Computed values

formula & space group & functional & result \\
\hline
monoclinic Sc$_{4}$Pd$_{2}$Ga$_{5}$ & P2/m & DFT (r2SCAN) & d$_{NN}$(Pd–Ga) 2.62 Å; Ga–Ga nearest-neighbor distance 2.66 Å; d$_{NN}$(Sc–Pd) 2.71 Å \\
orthorhombic SrNiSn$_{2}$ & Pnma & DFT (r2SCAN) & average Bader volume of Sr 20.2 Å3; average Bader volume of Ni 18.1 Å3; average Bader volume of Sn 30.6 Å3 \\